Calculated properties

DFT-r2SCAN run on PdNiO (P4/mmm) finished: energy of formation = -0.44 eV/atom
r2SCAN+rVV10 run on K2LaBr5 (Pnma) finished: energy of formation = -2.18 eV/atom
DFT-r2SCAN run on Zr8Ti (I4/mmm) finished: energy of formation = 0.09 eV/atom
DFT-r2SCAN run on Sn9Eu5Li6 (Cmcm) finished: energy of formation = -0.62 eV/atom